Simulation summary

cubic Co1 Mn2 Zn1 (F-43m) | DFT (PBEsol) (remark: not the ground state) | net magnetic moment μ 1.69 μB/atom
triclinic Mg2 Mn1 O6 Te1 (P1), spins up-up-down | DFT (PBEsol) | net magnetic moment μ 0.17 μB/atom